Simulation summary

- Mn6Co6Ga3Ge [R3m, no. 160], (11-20) face: r²SCAN surface formation energy 1.92 J m-2
- Zr2AlSi [Amm2, no. 38]: r²SCAN phonon-limited resistivity at 300 K along the most conductive direction (r2SCAN) 13.81 micro-ohm cm
- NdTeF [P4/nmm, no. 129]: r2SCAN+rVV10 V/N 22.1 A^3/atom
- C40 tantalum digermanide: r²SCAN shear modulus of elasticity 117 GPa, Young's modulus 284 GPa
- Ge7Si25 [P1, no. 1]: HSE06 calculated direct gap E_g^dir 1.19 eV
- AgCuHgSiSe4 [I-4]: r²SCAN shear modulus of elasticity 19 GPa, Young's modulus 52 GPa
- Ba5Bi2O2 [P4/mmm, no. 123]: r²SCAN V/N 34.5 A^3/atom
- SrRhBi [P2_1/c, no. 14]: r2SCAN, from the Fermi surface average Drude plasma frequency 1.91 eV
- La3SbTe3 [P2_1/m, no. 11]: r2SCAN+rVV10 shear modulus of elasticity 16 GPa, Young's modulus 40 GPa
- Li2TeO4 [P21/c]: r2SCAN+rVV10 net magnetic moment μ 0.00 Bohr magnetons per atom
- La5Ge5Si2 [Cmcm, no. 63]: r2SCAN, from the optical spectrum free-carrier plasma frequency ω_p 2.36 eV
- Er4UC4 [I4/m]: r²SCAN K_0 112 GPa
- La3Cu3Sb4 [I-43d, no. 220]: r²SCAN calculated bandgap 0.42 eV
- Li3VCl6 [C2, no. 5]: HSE06 calculated bandgap 2.91 eV
- Li2GaBS4 [I-4]: HSE06 calculated direct gap E_g^dir 3.98 eV
- thallium gallium diselenide (TlGaSe2) [I4/mcm, no. 140]: r²SCAN net magnetic moment μ 0.00 Bohr magnetons per atom
- Sr2IrGa [R3m]: r²SCAN shear modulus of elasticity 10 GPa, Young's modulus 26 GPa
- CuCd2GaTe4 [I-42m, no. 121]: derived from AMSET without the carriers' screening of phonons (r2SCAN's bands fitted to HSE06's, with spin-orbit coupling), and from the phonons' Boltzmann equation (r2SCAN+rVV10) ZT_max (p-type, T = 300 K, calculated κ_ph) 0.071
- Sc2GeTe4 [C2/m, no. 12]: Boltzmann equation in the hybrid HSE06 relative weight of the Wigner coherence term in κ_lat at 300 K (BTE with the HSE06 hybrid functional) 21.82 %, max/min LTC anisotropy at 300 K (DFT-HSE06 + BTE) 1.34, lowest principal lattice thermal conductivity (LTC) at 300 K from an HSE06 phonon BTE calculation 0.78 W/(m K), HSE06 average phonon linewidth-to-frequency ratio at 300 K 6.6 %, HSE06-BTE ⟨κ_l⟩ at 300 K 0.89 W/(m K)
- YPt2B2C [I4/mmm], (110) surface: r²SCAN work function Φ 4.36 eV
- indium monosulfide (InS) [P6_3/mmc, no. 194]: rev-vdW-DF2 ΔH_f -0.55 eV per atom [experimental value: InS (Pnnm): formation enthalpy = -33 kcal/mol (298 K)]
- lithium titanium silicate (Li2TiSiO5) [P4/nmm, no. 129]: r²SCAN ΔH_f -2.95 eV per atom
- Cs2GeI2Cl4 [I4/mmm, no. 139], wavelength: 193, thickness: 2000, diameter: 50, bias: 3, gap: HSE06, bands: semilocal, electron mobility: 30: HSE06, with r2SCAN's spin-orbit correction (remark: with an input set by hand) calculated band gap energy E_g of the photodiode material 1.57 eV
- Ta5Ga2Sn [Fmmm, no. 69]: r²SCAN ρ 13.91 g cm⁻³, energy relative to competing phases 16 meV/atom, E_coh 6.33 eV per atom, N(E_F) 0.61 per eV per atom